compound & symmetry & system & functional & remark & result \\
\hline
antipolar orthorhombic (Pbca) Hf$_{0.25}$Zr$_{0.75}$O$_2$ doped with 6.25 cat.% Ge & - & cell and ions relaxed to zero stress, single Zr$_{23}$Hf$_7$Ge$_2$O$_{64}$ SQS cell & r2SCAN & not checked against measurements & energy relative to the polar orthorhombic Pca2_1 phase 20.7 meV per formula unit \\
Ti & P63/mmc & interstitial O, under 1 bar each of H2O and H2, if no compound forms & r2SCAN+rVV10 on rescaled r2SCAN geometries & the same calculation in r2SCAN missed its lab check on heats of solution; beyond the dilute limit, so only a formal value & log₁₀ solubility of O (O/host atomic ratio) at 100 °C 50.3; log₁₀ solubility of O (O/host atomic ratio) at 400 °C 26.9; log₁₀ solubility of O (O/host atomic ratio) at 800 °C 16.2 \\
CuAu-type InGaAs$_2$ & - & vacancy-vacancy pair (V$_\text{As}$–V$_\text{In}$), ordered alloy, ground-state structure in each charge state & r2SCAN & not checked against measurements & relaxation volume at charge +1, Fermi level at the top of the valence band -5.2 Å3; relaxation volume (charge state +1, electron reservoir at the CBM) 10.2 Å3; change in formation energy per unit tensile biaxial strain in the (001) plane for charge state +1 with the Fermi level at the valence band maximum 48 meV/%; minimum strain derivative of the defect formation energy over orientations, uniaxial tension along [100] of the tetragonal cell, charge state +1, Fermi level at the VBM 23 meV/%; maximum strain derivative of the defect formation energy over orientations, uniaxial tension along [100] of the tetragonal cell, charge state +1, Fermi level at the VBM 24 meV/% \\
In-Ga-Zn oxide (amorphous, 2:1:1 metal atomic ratio) & - & Zn atom (bonded to 4 O at 1.94 to 2.09 Å), melt-quench model no. 5, without defects & LAK on r2SCAN geometries & such values missed their lab check; a learned potential made the glass & C_Q (e²qQ/h) of ⁶⁷Zn 21.1 MHz \\
clean RuAl(110) slab & - & O atom (in CO; bonded to C; one of 2 alike) of reacted W(CO)6 (split into C4O4W (on Al and Ru) and 2 × CO (on Ru)), surface concentration Γ = 1.00 nm⁻² & PBEsol ΔSCF on r2SCAN+rVV10 geometries & its lab check passed, but had no case like this; other products may be lower & O 1s core-electron binding energy (CEBE) from E$_F$ on a scale anchored to one measured line 531.75 eV \\
the gas-phase dissociative ionization e⁻ + TaCl5(PMe3) → TaCl4(PMe3) + Cl⁺ + 2 e⁻ & - & - & r2SCAN-D4//ωB97X-D3(BJ) & not checked against measurements & thermochemical threshold at 0 K 16.87 eV \\
In-Ga-Zn oxide (amorphous, 1:1:4 metal atomic ratio) & - & O atom (bonded to 2 In and 2 Zn; 3.06 Å from the defect) at an O vacancy (charge +2; the missing O was bonded to 1 In and 3 Zn; nearest metals In at 1.6 Å, Zn at 2.5 Å, Zn at 2.5 Å, Zn at 2.7 Å and Ga at 3.0 Å) & r2SCAN & such values missed their lab check; a learned potential made the glass & ¹⁷O quadrupolar coupling constant C_Q -2.82 MHz; asymmetry parameter η of the electric field gradient tensor 0.16 \\
zinc-blende SiGe & - & phosphorus-vacancy pair (P$_\text{Ge}$–V$_\text{Si}$), an ordered alloy, charge -2, spin 1/2, about Cs symmetry, nucleus: Si with 4 Ge at 2.40 to 2.42 Å, 6.32 Å from the atom with the most spin, mean of 2 alike & HSE06 & the isotropic part lacks core polarization & isotropic hyperfine interaction with the ²⁹Si nucleus -12.2 MHz; anisotropic HF interaction constant b for ²⁹Si (defined by A∥ = a + 2b) -2.35 MHz \\
the gas-phase dissociation SiCl2 → SiCl + Cl & - & - & ωB97M-V//ωB97X-D3(BJ) & not checked against measurements & energy required to break the bond at T = 0 K 4.54 eV \\
gaseous SiHCl2Br & - & name: bromodichlorosilane & ωB97M-V//ωB97X-D3(BJ) & - & change in cation energy upon geometry optimization from the neutral structure -0.49 eV \\
4H-Ag & - & - & PBEsol + Boltzmann transport with electron-phonon scattering & - & phonon-limited electrical resistivity along a at 295 K 1.83 uOhm cm; electron-phonon resistivity at 295 K along [001] 1.74 uOhm cm; phonon-limited resistivity 3/Tr(σ) at 295 K 1.80 uOhm cm; electron mean free path at 295 K, ρλ/ρ$_{ph}$ 47.4 nm \\
Ta$_5$Sb$_4$ & I4/m, no. 87 & after r2SCAN structural relaxation & r2SCAN with spin–orbit coupling + Boltzmann transport with a constant relaxation time & the same calculation in r2SCAN missed its lab check on Hall coefficients for a constant mean free path; a component's sign depends on the scattering that is assumed & ordinary Hall effect (OHE) coefficient in a weak a-axis magnetic field at 295 K (negative for electrons) -1.89 ×10⁻¹⁰ m³/C; low-field ordinary Hall coefficient R$_H$ at 295 K for B ∥ c -12.6 ×10⁻¹⁰ m³/C; ordinary R$_H$ at 295 K (low-field limit, directional average, negative if electron-like) -5.45 ×10⁻¹⁰ m³/C \\
gas-phase reaction Al(CH2CHCH2)(N(CH3)2)2 → Al(N(CH3)2)2 + CH2CHCH2 & - & - & RPBE//PBE0-D3(BJ) & not checked against measurements & enthalpy change for the reaction at 298 K 225.7 kJ mol⁻¹ \\
amorphous Ga2O3 & - & O atom (bonded to 3 Ga at 1.85 to 2.13 Å), defect-free, quenched sample 3 & LAK on r2SCAN geometries & such values missed their lab check; a learned potential made the glass; the sign means little, as η is near 1 & ¹⁷O quadrupolar coupling constant C_Q -3.15 MHz \\
InGaZnO$_4$ & P2/m, no. 10 & vacancy-hydrogen pair (V$_\text{Zn}$–H$_\text{i}$), Ga and Zn ordered in rows, charge 0, spin 1/2, about C1 symmetry, nucleus: Ga with 4 O at 1.82 to 1.88 Å, 2.69 Å from the atom with the most spin & HSE06 & this charge is never the stable one; the isotropic part lacks core polarization & ⁶⁹Ga isotropic hyperfine coupling -31.4 MHz; anisotropic part (A∥ − a$_{iso}$)/2 of the ⁶⁹Ga hyperfine interaction 0.23 MHz \\
acidic Si–N hydrolysis (cluster: Si(NH$_2$)$_3$-NHCH$_3$, model for: SiCN, etchant: aq. H$_3$O⁺) & - & associative alternative to the lowest reaction path identified, at 1 M etchant with 3 more explicit waters & LC-ωPBE-D3(BJ)/SMD//B3LYP-D4 & this method missed its lab check; ωB97M-V's Si-N barriers are far below those from measured etch rates & free energy of activation ΔG$_{act}$ (25 °C, max. rise from reactants or any prior minimum) 38.4 kJ mol⁻¹ \\
H-loss channel forming WCl$_4$⁻ in DEA to gaseous WHCl$_4$ & - & - & PBE0-D3(BJ)//ωB97X-D3(BJ) & not checked against measurements & thermochemical threshold at 0 K -0.29 eV \\
vacancy-compensated Ca-doped Pca2₁ Hf$_{0.5}$Zr$_{0.5}$O$_2$, Ca on 3.12% of cation sites and vacancies on 1.56% of O sites & - & ε$_{biax}$ = 0%, (111) film, one Zr$_{16}$Hf$_{15}$CaO$_{63}$ SQS, monodomain, axes: 1 long, 3 along P (P = 0 in fluorite) & PBEsol & not checked against measurements & elastic stiffness C$_{44}$ 81 GPa; elastic stiffness C$_{55}$ 80 GPa; elastic stiffness C$_{66}$ 114 GPa \\
amorphous-phase Al$_2$O$_3$ & - & reaction Al-O + NH3 → Al-NH2 + H-O of one molecule with one Al-O bond, for one 1.91 Å bond chosen as representative, with 5 O around the Al under attack and 4 Al around the leaving O, at 91°, 92° and 156° to the bond & r2SCAN+rVV10 & this method missed its lab check on reaction energies; a learned potential made the glass; other bonds change too; the search is unsure in glasses with a metal; the attacked bond doesn't fully break & Δ$_r$G at 25 °C and gas partial pressures of 1 bar each 2.83 eV; Δ$_r$G at 400 °C and gas partial pressures of 1 bar each 3.48 eV; Δ$_r$G at 900 °C and gas partial pressures of 1 bar each 4.31 eV \\
Nb3P & P42/n & - & rev-vdW-DF2 & - & energy above this structure for a polymorph in space group I$\bar{4}$ 0.026 eV/atom \\
V_N at a (21$\bar{3}$0) 180° domain wall in wurtzite GaN & - & IDB* structure, kink-kink separation 2.5 cells, kink-mediated wall motion using the existing kinks, defect charge state q = +1, areal density 1/(87 Å²) on the wall & r2SCAN on r2SCAN+rVV10 geometries & not checked against measurements; uncorrected for its images' field, which can attract the wall & energy of attraction between the defect and the domain wall (negative if they repel) 0.302 eV; abs(E$_{domain}$ 1 − E$_{domain}$ 2) of the defect 0.000 eV \\
Ta$_3$B$_4$ & Immm, no. 71 & structure optimized with r2SCAN, axes chosen so that c > b > a & HSE06 & - & ρ₀λ product along a (constant mean free path approximation) 8.93 ×10⁻¹⁶ Ω m²; resistivity–mean free path product for transport along b, constant-λ approximation 11.3 ×10⁻¹⁶ Ω m²; c-axis ρ₀λ figure of merit in the constant-mean-free-path approximation 13.0 ×10⁻¹⁶ Ω m²; ρλ (constant λ, from direction-averaged σ) 10.8 ×10⁻¹⁶ Ω m² \\
dissociation of adsorbed CH$_3$CH$_2$OH into adsorbed CH$_3$CH$_2$O and H on CO-precovered Rh(111) (9.9 CO per nm²) & - & slab area 1.01 × 10⁻¹⁴ cm² per cell & harmonic transition-state theory on RPBE//rev-vdW-DF2 & - & 300 °C reverse rate constant per site at unit coverages, log10(k/s⁻¹) 8.2; log10 of the reactive uptake coefficient at 300 °C, excluding site blocking by the layer -20.6 \\
HfI$_4$ adsorbate on NH$_2$/NH-terminated β-Si$_3$N$_4$(0001) (6.0 NH$_2$ nm⁻², 6.0 NH nm⁻²) & - & molecularly adsorbed at 0.67 per nm² & r2SCAN+rVV10 & not checked against measurements & adsorption energy, negative when adsorption is favourable -1.19 eV \\
RhSn$_2$ & I4/mcm, no. 140 & after r2SCAN structural relaxation & PBEsol + Boltzmann transport with a constant mean free path & not checked against measurements & transverse orbital magnetoresistance ratio averaged over three axes for field times mean free path of 100 T nm 2.6 %; transverse orbital magnetoresistance ratio averaged over three axes for field times mean free path of 1000 T nm 56 %; orbital Δρ$_∥$/ρ$_0$ averaged over three axes at Bℓ = 100 T·nm 1.4 %; orbital Δρ$_∥$/ρ$_0$ averaged over three axes at Bℓ = 1000 T·nm 21 % \\
amorphous In-Ga oxide (In:Ga = 1:2) & - & In atom (bonded to 6 O; 3.64 Å from the defect) at an O vacancy (charge 0; the missing O was bonded to 2 In and 1 Ga; nearest metals Ga at 1.6 Å, In at 1.9 Å, In at 2.4 Å, Ga at 3.0 Å and Ga at 3.4 Å) & HSE06 on r2SCAN geometries & such values missed their lab check, which had only other elements; a learned potential made the glass & C_Q (e²qQ/h) of ¹¹⁵In 146 MHz \\
single Os vacancy on Al-terminated OsAl(111) (CsCl type) & - & bulk-terminated, minimum-surface-energy termination & RPBE + transition-state theory with r2SCAN vibrations & the same calculation in r2SCAN missed its lab check on pure metals' adatoms; may depend on the cell's size; this ideal face wouldn't be stable in equilibrium; uses lower magnetic states in which it wasn't relaxed & log10 D of the defect itself, not weighted by its concentration, in cm²/s at 300 °C -20.5 \\
dissociative ionization of gaseous SnH$_2$(OH$_2$) by electron impact to give SnH$_2$ + H$_2$O⁺ + 2 e⁻ & - & - & r2SCAN-D4//ωB97X-D3(BJ) & not checked against measurements & thermochemical threshold at 0 K 12.91 eV \\
gas-phase reaction Al(dmap)I2 → Al(CH3N(CH2)CH2CH(CH3)O)I + HI & - & dmap: 1-dimethylamino-2-propoxide & transition-state theory on ωB97M-V//PBE0-D3(BJ) with Lindemann falloff & this method missed its lab check on main-group rates; the saddle lies below the separated products; a bond opens before this saddle, over an unknown barrier & log₁₀ k$_{ub}$ (s⁻¹), upper bound at T = 300 °C and p(N$_2$) = 100 Pa -12.3 \\
3C-SiC & F$\bar{4}$3m, no. 216 & platinum incorporated on the silicon sublattice, q = +2, n$_{def}$ = 1 × 10²⁰ cm⁻³, no scattering by free carriers & PBEsol (partly with r2SCAN force constants) + T-matrix and Boltzmann transport & the same calculation in r2SCAN missed its lab check on dopants that give free carriers; the defect's scattering is probably a little low; from a small supercell, whose images affect the defect strongly & κ$_{ph}$ at T = 200 K 187 W/(m·K); κ$_{ph}$ at T = 400 K 132 W/(m·K); κ$_{ph}$ at T = 600 K 101 W/(m·K) \\
hexagonal La2O3 & P-3m1 & Al on La's site, charge 0, atom: O with 1 Al at 1.79 Å and 3 La at 2.54 to 2.65 Å, 1.8 Å from the defect & PBEsol ΔSCF on r2SCAN geometries & such values missed their lab check & O 1s binding energy shift with respect to the corresponding site in the pristine bulk 0.31 eV; O 1s core-level shift with respect to the site-averaged pristine bulk value 0.44 eV \\
a-InGaO (In:Ga = 1:5) & - & Ga atom (bonded to 6 O; 3.68 Å from the defect) at interstitial H (charge -1; as H on metal; nearest metals Ga at 1.5 Å, Ga at 2.5 Å, In at 2.5 Å, Ga at 3.0 Å and Ga at 3.2 Å) & r2SCAN & such values missed their lab check; a learned potential made the glass; usually not the lowest form at this charge; includes a lasting rearrangement of the glass; the sign means little, as η is near 1 & quadrupole interaction constant C_Q of the ⁷¹Ga nucleus -7.5 MHz; asymmetry parameter η of the electric field gradient tensor 0.94 \\